Computed values

compound, space group, functional, formation energy [eV/atom]
cubic LaNiBi, F-43m, PET-OMat-S (machine-learned potential), -0.67